Calculated properties

Calculations on perovskite SrTiO3:Ba (2 Ba_Sr per 8 f.u.) (single quasirandom atomic arrangement, relaxed to σij = 0) with DFT (PBEsol) (remark: not checked against measurements) yield an energy measured from the phase-separated perovskites 0.75 SrTiO3 + 0.25 BaTiO3 of 12.0 meV per formula unit.